DFT results

a parallel bilayer of BN sliding from Ab Bc to Ab Ca stacking, at +2% biaxial strain, sites lettered from the bottom, anions in capitals by rev-vdW-DF2 (remark: not checked against measurements; this method probably binds layers somewhat too strongly) => interlayer cohesive energy 19.64 meV/Å², sliding barrier ΔE 4.56 meV per unit cell, E$_{barrier}$/A for interlayer sliding 0.804 meV/Å²